First-principles data

Calculations on Rh-substituting Mo at the [001] symmetric tilt Σ5 (310) grain boundary in CsCl-type RhAl (solute coverage of one atom per 0.84 nm²) with r2SCAN meta-GGA (remark: not checked against measurements) yield a segregation energy at the most stable site, relative to a substitutional site in bulk RhAl (negative = favorable segregation) of -0.56 eV.